DFT results

| Compound | Symmetry | System | Method | Defect formation energy [eV] |
|---|---|---|---|---|
| tetragonal In1 Ir1 Rh1 Zr1 | I-4m2 | neutral V_Rh defect, 32-atom supercell, elemental reference states | DFT-PBEsol | 1.78 |